DFT results

r²SCAN and r²SCAN+rVV10 gives BaBS3 (P1) (remark: signs depend on the cell's orientation) a bare electronic contribution to r22 of 1.62 pm/V, a bare electronic contribution to r52 of 0.45 pm/V, a bare electronic contribution to r42 of 0.73 pm/V, a bare electronic contribution to r62 of 0.90 pm/V, a bare electronic contribution to r12 of -0.72 pm/V and a bare electronic contribution to r43 of -0.47 pm/V.